First-principles data

At the HSE06 level, Cr on Si's site in 3C-SiC [F-43m] (3C polytype, charge 0, spin 1, about Td symmetry, nucleus: Cr with 4 C at 1.95 Å, part of the defect and with the most spin) (remark: transition-metal guests' couplings missed their lab check; the orbital term is left out, and may be large) shows a ⁵³Cr principal hyperfine coupling constant (smallest in magnitude) of 16.4 MHz, an intermediate-magnitude principal HFCC Aii(⁵³Cr) of 16.4 MHz, a strongest principal component of the chromium-53 hyperfine interaction of 16.4 MHz and a core-polarization correction to the Fermi-contact hyperfine coupling of chromium-53 of 61.4 MHz.